Q: What does r²SCAN give for the (11-20) surface of wurtzite MgO (space group P63mc) (9.9 Å film)?
A: The ionization potential is 5.9 eV.
In experiments on MgO (Fm-3m), the ionisation energy is 6.7 eV (MIES).

Task: estimate the WC result for the (001) face of InAs (space group Pa-3) (t_film = 11.1 Å).
Answer: ionization potential 4.7 eV
In the lab, InAs (F-43m) shows an ionisation energy of 5.42 eV.

Q: What does PBE+D3(BJ) give for the (010) face of KNO3 phase IV (t_film = 7.9 Å)?
A: The ionization potential is 6.1 eV.

Task: estimate the PW91 result for a sheet of Ga3SbTe6 (remark: doubtful).
Answer: ionization potential 4.9 eV

Task: estimate the HSE result for tantalum on the tungsten site in a sheet of Cu2WP2Cl2 (1 in every 4 substituted) (remark: doubtful).
Answer: ionization potential 5.0 eV

Task: estimate the PBE+D3(BJ) result for a sheet of In2TeS.
Answer: ionization potential 5.2 eV

Task: estimate the GGA-PBEsol result for the (11-20) face of ZrSiC2 (space group P63mc) (t_film = 8.2 Å).
Answer: ionization potential 3.7 eV

Q: What does rev-vdW-DF2 give for a two-dimensional crystal of r-BN (layer number N = 1)?
A: The ionization potential is 6.0 eV.

Q: What does rSCAN give for the (110) face of antifluorite Li2S (t_film = 8.1 Å)?
A: The ionization potential is 5.7 eV.

Task: estimate the r²SCAN result for the (010) face of InGaS2Te (space group Imm2) (t_film = 15.0 Å).
Answer: ionization potential 5.5 eV

Task: estimate the GGA-PBEsol result for the (010) face of SbPO4 (space group P21/m) (t_film = 18.2 Å).
Answer: ionization potential 6.8 eV

Task: estimate the GGA-PBEsol result for the (11-20) face of ordered Sc0.25Al0.75N (space group P3m1) (t_film = 4.8 Å).
Answer: ionization potential 4.8 eV